formula & case & theory & remark & barrier for the same area of wall without the defect [eV] \\
\hline
(La_Hf, V_O) defect pair at the 180° domain wall parallel to (100) in the polar orthorhombic Pca2₁ phase of Hf$_{0.5}$Zr$_{0.5}$O$_{2}$ & with the tetragonal pattern reversed and the polar layers in register, cations ordered in planes that alternate along c, charge +1, defect at (0, 0, 0) and (0.25, -0.25, 0.25) of the non-polar parent's cell, 3-fold O site, one defect per 51 Å² of wall, wall moving with oxygen crossing the cation plane & HSE06 on r2SCAN+rVV10 geometries & not checked against measurements & 0.106 \\
O vacancy at the 180° domain wall on (010) in polar orthorhombic (Pca2₁) HfO$_{2}$ & tetragonal mode preserved across the wall, polar layers in registry, charge state +1, defect at (0.25, 0.75, 0.25) in the nonpolar parent cell, 3-fold coordinated O site, one defect per 53 Å² of wall, wall motion with O remaining inside its cation tetrahedron & HSE06 on r2SCAN+rVV10 geometries & not checked against measurements & 0.254 \\
(La_Hf, V_O) defect pair at the 180° domain wall parallel to (010) in the polar orthorhombic Pca2₁ phase of HfO$_{2}$ & with the tetragonal pattern reversed and the polar layers in register, which is locally Pbca, charge +1, defect at (0, 0, 0) and (0.25, -0.25, 0.25) of the non-polar parent's cell, 3-fold O site, one defect per 53 Å² of wall, wall moving with oxygen staying in its cation tetrahedron & r2SCAN+rVV10 & not checked against measurements & 2.124 \\
Al dopant on the Hf site at the 180° (100) domain wall in orthorhombic Pca2_1 Hf$_{0.5}$Zr$_{0.5}$O$_{2}$ & with the tetragonal pattern reversed and the polar layers in register, cations ordered in planes that alternate along c, charge -1, defect at (0, 0, 0) of the non-polar parent's cell, one defect per 51 Å² of wall, wall moving with oxygen crossing the cation plane & LDA on r2SCAN+rVV10 geometries & not checked against measurements & 0.138 \\
Y in place of Hf paired with a vacancy of O at the 180° domain wall on (010) in polar orthorhombic (Pca21) HfO2 & with the tetragonal pattern reversed and the polar layers in register, which is locally Pbca, charge +1, defect at (0, 0, 0) and (-0.25, -0.25, 0.25) of the non-polar parent's cell, 3-fold O site, one defect per 53 Å² of wall, wall moving with oxygen crossing the cation plane & r2SCAN on r2SCAN+rVV10 geometries & not checked against measurements & 0.856 \\
(Al_Hf, V_O) defect pair at the 180° domain wall parallel to (010) in the polar orthorhombic Pca2₁ phase of HfO$_{2}$ & tetragonal mode preserved across the wall, polar layers in registry, charge state +1, defect pair at (0, 0, 0) and (0.25, -0.25, -0.25) in the nonpolar parent cell, 3-fold coordinated O site, one pair per 53 Å² of wall, wall motion with O remaining inside its cation tetrahedron & PBEsol on r2SCAN+rVV10 geometries & not checked against measurements & 0.234 \\
H dopant on the O site at the 180° (010) domain wall in orthorhombic Pca2_1 HfO$_{2}$ & locally Pbca wall with tetragonal-mode reversal but no polar-layer shift, moving with O going through the metal plane, one q = +1 defect per 53 Å² of wall, located at (0.25, 0.25, 0.25) in the non-polar parent cell, 4-fold O site & HSE06 on r2SCAN+rVV10 geometries & not checked against measurements & 0.930 \\
Fe in place of Ti paired with a vacancy of O at the head-to-tail 90° domain wall on (101) in tetragonal PbTiO3 & charge +1, defect at (0.5, 0.5, 0.5) and (1, 0.5, 0.5) of the non-polar parent's cell, one defect per 89 Å² of wall & r2SCAN on r2SCAN+rVV10 geometries & not checked against measurements; a lower bound & 0.047 \\
N dopant on the O site at the 180° (010) domain wall in orthorhombic Pca2_1 Hf$_{0.5}$Zr$_{0.5}$O$_{2}$ & with the tetragonal pattern kept and the polar layers in register, cations ordered in planes that alternate along c, at +1% biaxial strain across the polar axis, charge -1, defect at (0.25, 0.75, 0.25) of the non-polar parent's cell, 3-fold O site, one defect per 53 Å² of wall, wall moving with oxygen staying in its cation tetrahedron & PBEsol on r2SCAN+rVV10 geometries & not checked against measurements & 0.179 \\
(Y_Zr, V_O) defect pair at the 180° domain wall parallel to (010) in the polar orthorhombic Pca2₁ phase of ZrO$_{2}$ & tetragonal mode preserved across the wall, polar layers in registry, charge state +1, defect pair at (0, 0, 0) and (-0.25, -0.25, 0.25) in the nonpolar parent cell, 3-fold coordinated O site, one pair per 54 Å² of wall, wall motion with O remaining inside its cation tetrahedron & HSE06 on r2SCAN+rVV10 geometries & not checked against measurements & 0.041 \\
La in place of Zr at the 180° domain wall on (010) in polar orthorhombic (Pca21) ZrO2 & with the tetragonal pattern kept and the polar layers in register, charge -1, defect at (0, 0, 0) of the non-polar parent's cell, one defect per 54 Å² of wall, wall moving with oxygen staying in its cation tetrahedron & r2SCAN+rVV10 & not checked against measurements & 0.096 \\